Calculated properties

* SnSiO4 (C2): PBE mean distance from Sn to its 4 nearest neighbours 1.967 Å
* Li8SnWO8 (P-1): PBE mean distance from Sn to its 4 nearest neighbours 2.044 Å
* SnGeSi2O8 (C2): PBEsol mean distance from Sn to its 4 nearest neighbours 1.945 Å, mean distance from Ge to its 4 nearest neighbours 1.742 Å
* SnHf2GeSi2N8 (Pm): PBEsol mean distance from Sn to its 4 nearest neighbours 2.029 Å, mean distance from Hf to its 4 nearest neighbours 2.020 Å
* SnGe2Si21 (Cm): PBEsol mean distance from Sn to its 4 nearest neighbours 2.539 Å, mean distance from Ge to its 4 nearest neighbours 2.377 Å
* SnZn3O4 (Cm): r2SCAN mean distance from Sn to its 4 nearest neighbours 2.380 Å
* SnGeSi22 (P1): PBEsol mean distance from Sn to its 4 nearest neighbours 2.536 Å
* Sn5Mg2GeO8 (Pm): PBEsol mean distance from Sn to its 4 nearest neighbours 2.236 Å, mean distance from Ge to its 4 nearest neighbours 2.079 Å
* HfSnO4 (P21/m): PBE mean distance from Sn to its 4 nearest neighbours 2.085 Å
* Si4SnGe3 (P21/m): PBEsol mean distance from Sn to its 4 nearest neighbours 2.567 Å, mean distance from Ge to its 4 nearest neighbours 2.434 Å
* SnSi (Imm2): r2SCAN mean distance from Sn to its 4 nearest neighbours 2.670 Å
* Mg4Ge2SnSiN8 (P1): PBE mean distance from Sn to its 4 nearest neighbours 2.063 Å